DFT results

crystal & space group & method & volume [Å³/atom] \\
\hline
Y4Co16B3C & P-6m2 & r2SCAN & 12.2 \\
PtTeIBr & P2$_1$/m & r²SCAN+rVV10 & 27.8 \\